At the PBEsol level, monoclinic Sc5In2N7 in C2/m (+1.6% (010) biaxial strain) shows an energy relative to the unstrained cell of 7.753 meV/atom and a mean in-plane stress, positive in tension of 6.775 GPa.
According to PBE, monoclinic Y2GeSiO7 in Cm (+1.5% [001] uniaxial strain) has an energy relative to the unstrained cell of 0.987 meV/atom and a uniaxial stress, positive in tension of 1.668 GPa.
According to PET-MAD-S 1.6+D3(BJ) (machine-learned potential), YCuTe2 in P3m1 (+2.4% biaxial strain in the (10-10) plane) has an energy relative to the unstrained cell of 9.180 meV/atom and a mean in-plane stress, positive in tension of 2.174 GPa.
According to PBEsol, orthorhombic WMoO6 in Pmm2 (under +3.38% shear between [010] and [100]) has an energy relative to the unstrained cell of 3.449 meV/atom and a shear stress of 2.341 GPa.
According to optB88-vdW, hexagonal WMoS4 in P-6m2 (ε = +3.6% along [0001], all other strain components zero) has an energy relative to the unstrained cell of 3.129 meV/atom and a uniaxial stress, positive in tension of 1.334 GPa.
According to PET-OMat-S+D3(BJ) (machine-learned potential), cubic ReSTe in F-43m (under +3% shear between [001] and [110]) has an energy relative to the unstrained cell of 3.693 meV/atom and a shear stress of 1.874 GPa.
At the PBEsol level, hexagonal Al3V3N8 in P-6 (-0.8% [1-100] uniaxial strain) shows an energy relative to the unstrained cell of 0.265 meV/atom and a uniaxial stress, positive in tension of -0.827 GPa.
According to SevenNet-l3i5 (machine-learned potential), rhombohedral BiRuO3 in R3c (-1.5% [0001] uniaxial strain) has an energy relative to the unstrained cell of 0.586 meV/atom and a uniaxial stress, positive in tension of -1.025 GPa.